DFT results

DFT (PBEsol) run on B1 CdS finished: energy relative to the wurtzite structure = 87.46 meV/atom